* ScAlO3 in R32, rhombohedral, point defect P_O (next to 2 Al and 2 Sc), substitution level 1/24: PBE substitutional energy 9.00 eV
* rutile GeO2 in P42/mnm, tetragonal, (100) surface, thickness t = 8.8 Å: TPSS valence band maximum below the vacuum level 8.53 eV
* ordered Sn0.5Si0.5O2 in Pmn21, orthorhombic: HSE06@PBE theoretical E_g^dir 3.889 eV
* CoCuAl in F-43m, cubic, point defect Ni_Co, substitution level 1/8: PBEsol a-axis lattice constant 5.470 Å, ⟨d⟩ from the doped site to its 4 NNs 2.375 Å, change in cell volume per atom 0.294 %
* RhNi5Al6 in P4/mmm, Si substituting for Al (site 1 of 3), 16.7% Si: PBEsol a-axis lattice constant 2.875 Å, c-axis length 17.18 Å, ⟨d⟩ from the doped site to its 8 NNs 2.396 Å, change in cell volume per atom -1.239 %
* CaPbS2 in R-3m, rhombohedral, (11-20) surface, thickness t = 4.1 Å: PBE CBM depth below vacuum 2.29 eV
* B2NP in Cm, monoclinic, point defect O_N (site 2 of 3), substitution level 1/6: LAK theoretical maximum bandgap in the neighbourhood of the Fermi energy 0.895 eV, theoretical highest occupied to lowest unoccupied eigenvalue gap 0.000 eV
* Sr2ZrSnO6 in I4/m, tetragonal: SCAN theoretical energy gap 4.79 eV